First-principles data

According to r2SCAN meta-GGA, Y2VO4(AsO4) in I-4m2 (at 300 K) has a lattice thermal conductivity (a) of 8.4 W/(m K), a lattice thermal conductivity (b) of 8.4 W/(m K) and a lattice thermal conductivity (c) of 12 W/(m K).
At the r2SCAN meta-GGA level, orthorhombic triiron boride (at 600 K) (remark: metallic, and in good metals electrons carry most of the heat; by PBEsol, their part is 7.5 W/(m K) at 300 K; the lattice part leaves out scattering by electrons, so may be too high) shows a lattice thermal conductivity (a) of 6.5 W/(m K), a lattice thermal conductivity (b) of 5.8 W/(m K) and a lattice thermal conductivity (c) of 4.4 W/(m K).
According to r2SCAN meta-GGA, ordered BeSe0.5S0.5 in #115 (at 600 K) has a lattice thermal conductivity of 35 W/(m K), an isotopically pure lattice thermal conductivity of 40 W/(m K), a lattice thermal conductivity in 100 nm grains of 17 W/(m K), a lattice thermal diffusivity of 14 mm²/s, an isochoric heat capacity of 2.44 MJ/(m³ K) and a heat capacity weighted anharmonic linewidth percent of frequency of 0.86.
At the r2SCAN+rVV10 level, MgInAlSe4 in #82 (at 300 K) shows a lattice thermal conductivity of 5.6 W/(m K), an isotopically pure lattice thermal conductivity of 5.7 W/(m K), a lattice thermal conductivity in 100 nm grains of 2.9 W/(m K), a lattice thermal diffusivity of 3.9 mm²/s, an isochoric heat capacity of 1.42 MJ/(m³ K) and a heat capacity weighted anharmonic linewidth percent of frequency of 1.0.